Formula, Space group, Case, Method, Remark, Energy of formation [eV/atom], measured
ordered PbSe0.75Te0.25, C2/m, -, DFT-PBEsol, -, -0.49, -
PdCo2, P-3m1, -, MACE-MPA-0 (machine-learned potential), -, 0.08, -
Al4B4N4As3P, P-6m2, -, DFT (LDA), doubtful: it includes the strain energy of another functional's geometry, -0.34, -
CoNiSi4, P4/mmm, -, DFT-PBE, doubtful: it includes the strain energy of another functional's geometry, -0.44, -
theta-Al2O3, -, -, MACE-MPA-0+D3(BJ) (machine-learned potential), -, -3.23, "Al2O3 (corundum, R-3c): formation enthalpy -1675.7 kJ/mol (single crystal, 298.15 K, combustion calorimetry)"
ordered GaP0.2As0.8, R3m, -, DFT-PBE, -, -0.36, -
Ni3Cd2Sn2, C2/m, -, DFT-PBE, -, -0.10, -
W2MoCrN4, Cm, -, DFT-PBE, doubtful: it includes the strain energy of another functional's geometry, -0.48, -
ordered In0.4Ga0.4Al0.2P, Cm, -, DFT (r2SCAN), -, -0.49, -
ordered Al0.25In0.75Sb0.75As0.25, R3m, -, DFT (r2SCAN), doubtful: it includes the strain energy of another functional's geometry, -0.28, -
ordered W0.5Mo0.5AsI, -, two-dimensional structure, DFT (r2SCAN), doubtful: it includes the strain energy of another functional's geometry, 0.10, -
GaAlP2, Pmc21, -, PET-OMat-S (machine-learned potential), -, -0.52, -